With GGA-PBEsol, we obtain for LaLuTa2N4O2 (Fmm2, #42) a volume per atom of 12.4 Å³/atom. Calculations on Fe2PdNi6 (C2/m, #12) with MACE-MPA-0 (machine-learned potential) yield an E_form of -0.05 eV/atom. With optB88-vdW, we obtain for Cd substituting for Ag in Pd5Au2Ag (Pbam) (1 in 4) a DOS near EF (about ±0.4 eV) of 1.053 states/eV per atom. With HSE, we obtain for substitutional Sr on the Ba site (SrBa) in BaSn2Ge2 (I4/mmm, #139) (1 out of 5) a DOS near EF (about ±0.4 eV) of 0.327 states/eV per atom. Calculations on Sr2PdAg3Sb4 (P-4m2, #115) with PET-MAD-S 1.6 (machine-learned potential) yield an E_form of -0.52 eV/atom. Calculations on substitutional In on the Ga site (InGa) in L12 Fe3Ga (Pm-3m, #221) (1 out of 8) with HSE yield a substitution energy of 0.90 eV. Calculations on the (100) surface of Ta8Pd (I4/mmm) (9.6 Å film) with GGA-PBEsol yield a surface formation energy of 3.36 J m-2. Calculations on a neutral Sc antisite on the Cu site (ScCu) in ScCu4Al (F-43m, #216) (24-atom cell, chemical potentials of the pure elements) with PET-OMAD-S (machine-learned potential) yield an E_f of 1.11 eV. Calculations on MgIrGe (P-62m, #189) with r²SCAN yield a volume per atom of 15.9 Å³/atom. Calculations on a neutral Sb-on-In antisite in In2Ga4AlSb7 (Imm2) (28-atom cell) with CAM-B3LYP yield a computed maximum bandgap in the neighbourhood of the Fermi energy of 2.002 eV and a computed HOMO-LUMO energy gap ΔEHL of 2.002 eV. Calculations on K2LiBP2 (C2/m) with AM05 yield an E_form of -0.38 eV/atom. With PBEsol+DMFT, we obtain for a (101) slab of SrMnSb2 (P4/nmm, #129) (d_slab = 4.1 Å) (remark: not the ground state) a largest screened d-shell local moment in the paramagnetic phase of 3.711 Bohr magnetons and a maximum equal-time d-shell moment of 3.818 Bohr magnetons. Calculations on TaNbCSe2 (Cm, #8) with r2SCAN+D3(BJ) yield an avg. distance from Nb to its 3 NNs of 2.249 Å and an avg. distance from Ta to its 3 NNs of 2.228 Å. Calculations on the neutral Ti vacancy (VTi) (site 2 of 3) in MgTi5 (P-6m2, #187) (calculated in a cell of 24 atoms) with r²SCAN yield a maximum atomic displacement in the host lattice of 0.139 Å. With r²SCAN, we obtain for BaCaZnP2 (Cmc21, #36) an electron effective mass m* of 0.34 m_0. With GGA-PBEsol, we obtain for InSn2 (I4/mmm, #139) (remark: doubtful) a mean Fermi velocity ⟨vF⟩ of 10.72 10⁵ m/s. Calculations on the (0001) surface of La2Pd6B (R-3m) (10.3 Å film) with GGA-PBEsol (remark: doubtful) yield a WF of 3.99 eV. Calculations on the (110) surface of CsHgBrI2 (P21/m) (10.2 Å film) with GGA-PBEsol yield a computed direct gap Eg,dir of 2.405 eV. With HSE, we obtain for a (100) slab of LaBi3 (I4/mmm, #139) (d_slab = 4.7 Å) (remark: doubtful: it includes the strain energy of another functional's geometry) a surface formation energy of 0.54 J m-2. With MS1, we obtain for a (101) slab of Rb2OsO4 (I-42m, #121) (d_slab = 15.2 Å) an E_vac − E_CBM of 2.36 eV. With MACE-MPA-0 (machine-learned potential), we obtain for the (001) surface of FeCoNi3 (Cmcm) (6.9 Å film) a surface formation energy of 2.51 J m-2. With r²SCAN, we obtain for substitutional La on the Ca site (LaCa) in CaNbPd6 (P4/mmm, #123) (1 out of 4) (remark: doubtful) a substitution energy of -0.89 eV. With HSE, we obtain for a (110) film of Co2Pt2NiAl (about 8 Å thick, with B for the outermost Al) (remark: doubtful) a WF of 4.56 eV. Calculations on substitutional Bi on the Si site (BiSi) (next to 2 Co and 2 Ni) in Co3NiSi8 (P4/mmm, #123) (1 out of 32) with GGA-PBEsol yield a DOS near EF (about ±0.4 eV) of 0.275 states/eV per atom. With HSE03, we obtain for a (11-20) slab of SrIrZn2 (R-3m, #166) (d_slab = 8.6 Å) a DOS near EF (about ±0.2 eV) of 0.353 states/eV per atom. Calculations on the neutral O vacancy (VO) (3-fold site) in NaC2O2 (P21/c, #14) (40-atom cell, chemical potentials of the pure elements) with SCAN+rVV10 (remark: doubtful: it includes the strain energy of another functional's geometry) yield an E_f of 4.53 eV. With WC, we obtain for a (100) slab of SrScSb (P4/nmm, #129) (d_slab = 11.3 Å) (remark: doubtful: it includes the strain energy of another functional's geometry) a surface formation energy of 0.97 J m-2. Calculations on the (100) surface of Mg2Cd3Se2Te3 (Imm2) (4.5 Å film) with r2SCAN+rVV10 yield a computed direct gap Eg,dir of 2.321 eV. With rVV10, we obtain for a two-dimensional structure of Sb2STe2 (Pm, #6) (2-layer stack) a computed direct gap Eg,dir of 0.431 eV. With HSE, we obtain for the neutral Si vacancy (VSi) in Hf4NiSi (I422, #97) (calculated in a cell of 24 atoms) a DOS near EF (about ±0.4 eV) of 0.779 states/eV per atom. Calculations on Ti6Ir7Al16 (Fm-3m) with mBEEF (remark: doubtful) yield a DOS near EF (about ±0.4 eV) of 0.510 states/eV per atom. Calculations on the (100) surface of Co7Cu (Imm2) (6.1 Å film) with r²SCAN yield a mean distance to the closest neighbouring atom of 2.383 Å, a film thickness measured between the outermost atomic centers of 4.994 Å and a minimum interatomic distance of 2.358 Å.